Computed values

We ran HSE06 on HSE06+D3(BJ) geometries on an O atom (bonded to 3 Hf at 2.02 to 2.21 Å; 2.2 Å from the defect's centre; 4.1 Å into the amorphous HfO2 from the interface) at an O vacancy (charge +2; 3.1 Å into the amorphous HfO2 from the interface) in a stack of HfO₂ (amorphous) on MoS₂ (monolayer) (remark: one small model of the interface) and found that its IAO partial charge on O in the ground state is -0.79 e.

We ran transition-state theory on RPBE//r2SCAN+rVV10 on the reaction H2 → H* + H* (dissociative adsorption) on bare monoclinic HfO2(-111) (1.31 nm² cell) (remark: r2SCAN+rVV10 missed its lab check on barriers) and found that its log10 of the gas-surface reaction rate per available site (s⁻¹) at a reactant partial pressure of 1 Torr and 100 °C is -9.3, its log10 of the gas-surface reaction rate per available site (s⁻¹) at a reactant partial pressure of 1 Torr and 200 °C is -6.7, its log10 of the gas-surface reaction rate per available site (s⁻¹) at a reactant partial pressure of 1 Torr and 300 °C is -4.9 and its log10 of the gas-surface reaction rate per available site (s⁻¹) at a reactant partial pressure of 1 Torr and 400 °C is -3.7.